r2SCAN meta-GGA gives Fe3Zr in P63/mmc, No. 194 a volume of 14 Å³/atom. r²SCAN+rVV10 predicts that AuBiCl6 in P-1, No. 2 has an elastic constant (C11) of 19.3 GPa, an elastic constant (C12) of 19.8 GPa, an elastic constant (C13) of 7.6 GPa, an elastic constant (C22) of 64.0 GPa, an elastic constant (C23) of 14.6 GPa and an elastic constant (C33) of 35.6 GPa. r²SCAN+rVV10 predicts that KSb2Se4 in P-1 has an electron mass (at 18° from a) of 0.30 m_e, an electron mass (at 25° from b) of 1.2 m_e and an electron mass (at 13° from [1−11]) of 1.9 m_e. r2SCAN meta-GGA predicts that InMgSr2 in Cmcm, No. 63 has a theoretical band gap of 0.0 eV. r2SCAN meta-GGA predicts that BiKCs2F6 in Fm-3m, No. 225 has an energy of formation of -2.9 eV/atom. r²SCAN+U gives TaGd2CeO7 in Cmcm, No. 63 an electrons per atom (filled shells, Ce 5d) of 1.1, a band centre from the valence band top (filled shells, Ce 5d) of -4.84 eV, an electrons per atom (filled shells, Ce 4f) of 1.2, a band centre from the valence band top (filled shells, Ce 4f) of -0.38 eV, an electrons per atom (filled shells, Gd 5d) of 1.1 and a band centre from the valence band top (filled shells, Gd 5d) of -5.03 eV. r2SCAN meta-GGA gives Zn2PtCa2 in C2/c, No. 15 a states at the Fermi level per eV per atom of its element (Ca 3d) of 0.42, a states at the Fermi level per eV per atom of its element (Pt 5d) of 0.13 and a states at the Fermi level per eV per atom of its element (Zn 3d) of 0.006. r2SCAN meta-GGA predicts that Ca3K2Si3O10 in P-1, No. 2 has a bulk modulus of 61 GPa. r²SCAN+rVV10 gives GaNaBr4 in Pnma, No. 62 a nearest neighbours (Ga–Br) of 2.32 Å and a nearest neighbours (Na–Br) of 2.93 Å. r2SCAN meta-GGA predicts that Ti8C4N3 in C2/m, No. 12 has a states at the Fermi level of 0.29 per eV per atom. r2SCAN meta-GGA gives SnBa in Cmcm, No. 63 a colour CIELAB (L*) of 71, a colour CIELAB (a*) of 2, a colour CIELAB (b*) of -6 and a colour CIELAB (C*) of 6. r²SCAN shifted to the HSE06 gap predicts that FrAg(NO3)2 in C2/m has a refractive index at long wavelengths of 1.68, an electronic permittivity of 2.81, a refractive index at 589 nm of 1.70, a birefringence at long wavelengths of 0.137, a birefringence at 589 nm of 0.149 and a Abbe number of 38. r²SCAN+rVV10 gives Pd2FeTe6 in C2/m, No. 12 an electrons per atom (filled shells, Te 5p) of 4.2 and a band centre from the Fermi level (filled shells, Te 5p) of -3.40 eV. r2SCAN meta-GGA gives PtTa6Sb in Pm-3, No. 200 an electrons per atom (filled shells, Sb 5p) of 3.4 and a band centre from the Fermi level (filled shells, Sb 5p) of -4.96 eV. r²SCAN+U+rVV10 predicts that VPbTlBr6 in P312, No. 149 has a site moments (V) of 1.87 μB. r²SCAN+U gives NpRb2CsCl6 in P21/c, No. 14 a field gradient Vzz (Cs) of -4.74 ×10²¹ V/m², a field gradient's asymmetry (Cs) of 0.57, a quadrupole coupling size (Cs) of 0.393 MHz, a highest NQR line (Cs) of 0.081 MHz, a field gradient Vzz (Rb) of 2.95 ×10²¹ V/m² and a field gradient's asymmetry (Rb) of 0.62.